{"compound": "PbSi2N4", "space_group": "Cc", "method": "GLLB-SC", "remark": "doubtful", "directional harmonic mean hole mass ⟨1/m_h*⟩⁻¹ [m₀]": 1.352}
{"compound": "anatase titanium dioxide", "system": "(100) in-plane biaxial strain of +1.6%", "method": "mBJ", "directional harmonic mean hole mass ⟨1/m_h*⟩⁻¹ [m₀]": 2.048, "expt.": "unstrained TiO2 (anatase, I41/amd): hole mass = 0.8 m_e"}